Simulation summary

r2SCAN on HSE06 geometries run on rutile TiO2 (P42/mnm), Tc on Ti's site, charge -2, spin 3/2, about Cs symmetry, nucleus: Ti with 6 O at 1.87 to 2.02 Å, 3.56 Å from the atom with the most spin (remark: hardly checked against measurements for such a metal; this charge is never the stable one; much of the isotropic part may be the PAW potential's error; the orbital term is left out, and may be large; in a test radical the isotropic part was over 25% off the all-electron value) finished: isotropic ⁴⁷Ti hyperfine coupling a = 0.05 MHz